Simulation summary

With DFT (PBE), we obtain for Ca2ZrTiO6 in P4/mmm (on the lattice of Sr2ZrTiO6) a mean nearest-neighbour (NN) spacing of 2.146 Å and an avg. NN distance at the Ca site (12 neighbors) of 2.878 Å. Calculations on Pb₄SeTe₃ in #160 with DFT (PBEsol) yield a cell volume per atom of 42 Å3/atom.